| Formula | Space group | System | Method | Remark | Result |
|---|---|---|---|---|---|
| Co/Si-terminated CoSi2(110) with adsorbed CHC | - | - | RPBE//rev-vdW-DF2 | the same calculation in rev-vdW-DF2 missed its lab check | formation energy with CH4(g) and H2(g) as reference states 3.74 eV |
| CHC(C)O adsorbed on the Ru(10-15) surface | - | - | rev-vdW-DF2 | this method missed its lab check | formation energy taking CH4(g), H2O(g) and H2(g) as reference states 3.08 eV |
| additional Si adatom on Mo(110) already carrying 10.7 Si atoms/nm² | - | 1.12 nm² surface supercell | rev-vdW-DF2 | this method missed its lab check on clean surfaces; an adsorbed state may be short-lived | formation energy with SiH4(g) and H2(g) as reference states -0.79 eV; shift in adsorption energy vs. the clean surface (positive if weaker) 0.37 eV |
| Nb4N3 | I4/mmm | neutral niobium vacancy defect | RPBE on r2SCAN geometries | not checked against measurements | defect formation energy with the Nb chemical potential set to bulk Nb 1.45 eV |
| AlH(iPr-amd) adsorbed on Al-terminated θ-CuAl2(001) | - | iPr-amd: N,N'-diisopropylacetamidinate | RPBE//rev-vdW-DF2 | the same calculation in rev-vdW-DF2 missed its lab check | formation energy ΔE_f with respect to solid aluminum and gaseous CH4, NH3 and H2 8.19 eV |
| a-HfO2/a-InGa3Zn2O8 interface with a nearby oxygen vacancy | - | layer: amorphous HfO2, distance from interface 1: 3.4 Å, bonded atoms: 4 Hf, Fermi level: VBM of a-InGa3Zn2O8, reference: O2 molecules | HSE06 | one site in one model; not converged with the cell's size; a lower structure may be missing; not checked against measurements | formation energy of the +2 charge state -3.84 eV |
| N/Ti-terminated TiN(100) with adsorbed TiNF2 | - | - | r2SCAN+rVV10//rev-vdW-DF2 | the same calculation in rev-vdW-DF2 missed its lab check | formation energy ΔE_f with respect to solid titanium and gaseous HF, NH3 and H2 -4.87 eV |
| amorphous indium zinc oxide (In:Zn = 1:1 in atomic ratio) with interstitial hydrogen | - | mean over sites, E_F = E_c, versus ½H2 | HISS | a learned potential made the glass; not checked against measurements | energy required to form the defect in charge state +1 -0.73 eV |
| Al/Ni-terminated NiAl(110) with adsorbed CH3CCHC(CH3)O | - | - | r2SCAN+rVV10//rev-vdW-DF2 | the same calculation in rev-vdW-DF2 missed its lab check | formation energy taking CH4(g), H2O(g) and H2(g) as reference states 5.20 eV |
| PF2 adsorbate on Ru/Si-terminated RuSi(110) in the CsCl structure | - | - | rev-vdW-DF2 | this method missed its lab check | formation energy taking HF(g), PH3(g) and H2(g) as reference states -2.14 eV |
| AlClI3 adsorbate on Al3Ti(110), Al-terminated | - | - | r2SCAN+rVV10//rev-vdW-DF2 | the same calculation in rev-vdW-DF2 missed its lab check; a bond is so stretched that an adsorbate may be little more than its pieces | formation energy ΔE_f with respect to solid aluminum and gaseous HCl, HI and H2 -6.06 eV |
| Ir(C2H4) adsorbed on Ir(211) | - | - | optB88-vdW//rev-vdW-DF2 | the same calculation in rev-vdW-DF2 missed its lab check | E_form (ref. Ir(s), CH4(g), H2(g)) 0.79 eV |
| SiBrCl on Si-terminated TiSi(210) (b < c < a setting) | - | - | optB88-vdW//rev-vdW-DF2 | the same calculation in rev-vdW-DF2 missed its lab check | ΔE_f [HCl(g)/SiH4(g)/HBr(g)/H2(g) reference] -2.80 eV |
| one N atom replacing one O atom in amorphous In-Zn oxide (In:Zn atomic ratio 1:2) | - | O site, d(O–Zn) = 1.95, 2.03 Å and d(O–In) = 2.12, 2.51 Å in the defect-free cell, E_F = E_CBM, chemical potentials from ½N2 and ½O2 | HISS | a learned potential made the glass; not checked against measurements, and a related check on crystals missed; one site in one model; includes a lasting rearrangement of the glass | energy required to form the defect in charge state +1 6.00 eV |
| F on O's site in amorphous In-Ga-Zn oxide (In:Ga:Zn = 10:1:1) | - | at an O site originally bonded to In at 2.08 Å, Zn at 2.09 Å, In at 2.11 Å, In at 2.52 Å, Fermi level at the conduction band minimum, against ½F2 and ½O2 | DD-PBE0 | a learned potential made the glass; not checked against measurements; one site in one model; may include the glass's own relaxation; the ion has left its site, so it's more like an interstitial near a neutral vacancy | energy required to form the defect in charge state -1 0.16 eV |
| an O vacancy holding one H in amorphous Ga-Zn oxide (Ga:Zn = 2:1) | - | mean over sites, Fermi level at the conduction band minimum, against ½O2 and ½H2 | HISS | a learned potential made the glass; not checked against measurements | energy required to form the defect in charge state +1 4.54 eV |